crystal & symmetry & case & method & remark & result \\
\hline
NbTeSe & Cm & - & vdW-DF3-opt2 & doubtful: it includes the strain energy of another functional's geometry & enthalpy of formation -0.64 eV atom⁻¹ \\
Ta2V3W & R-3m & neutral Ta-on-V antisite, 24-atom cell, from the pure elements & GGA-PBEsol & - & formation enthalpy 0.57 eV \\
LaNi4In6(100) & I-42m, no. 121 & 10.0 Å film & GGA-PBEsol & - & vacuum work function 4.23 eV \\
Ca2NH & R-3m & (11-20) surface, 3.5 Å film & r²SCAN & - & CBM depth below vacuum 1.02 eV \\
vanadium(III) oxyfluoride (VOF) & Pnma, no. 62 & - & r²SCAN & - & largest atomic spin magnetic moment 1.701 μ_B \\
FePt2Ni8 & - & (100) thin film, about 12 Å thick (on the ordered crystal's own axes) & r²SCAN & - & electronic DOS in a window of about ±0.2 eV centered on the Fermi energy 0.838 states/eV per atom; near-EF spin polarization -64.79 %; largest atomic spin magnetic moment 3.119 μ_B \\
V4Pd & Fmmm & (010) surface, 4.2 Å film & PET-OMat-S (machine-learned potential) & - & surface energy σ 2.22 J m⁻² \\
A15 V3Ir & Pm-3n & Au substituting for Ir, 1 in 8 & MS1 & doubtful: it includes the strain energy of another functional's geometry & ΔE_sub 1.53 eV \\
tetratantalum hafnium pentacarbide (HfTa4C5) & I4/m, no. 87 & - & r2SCAN+D3(BJ)+SOC & - & electronic DOS in a window of about ±0.4 eV centered on the Fermi energy 0.278 states/eV per atom \\
K2CuP & Cmcm, no. 63 & neutral vacant Cu site (VCu), 32-atom cell & LDA & - & calculated largest eigenvalue gap in the neighborhood of the Fermi level 0.910 eV; calculated E_LUMO − E_HOMO 0.000 eV \\
ordered In0.25Ga0.75S & R3m, no. 160 & neutral vacant S site (VS) (site 1 of 4), 32-atom cell, from the pure elements & PET-OMat-S+D3(BJ) (machine-learned potential) & - & formation enthalpy 3.23 eV \\
Pd2B(001) & Pnnm, no. 58 & 4.7 Å film & r²SCAN & - & vacuum work function 4.77 eV \\